Simulation summary

DFT (r2SCAN) gives Tl2SBr3Cl3 in Fmm2 (remark: doubtful: the cell and its end members may not have kept one structure) a formation energy referenced to the Fm-3m phases of Tl2SCl6 and Tl2SBr6 of 3.375 meV/atom.